First-principles data

Ca2BiI (R-3m), neutral Bi vacancy, 28-atom cell / HSE / calculated largest gap near E_F: 1.232 eV / calculated energy separation between the highest filled and lowest empty states: 0.000 eV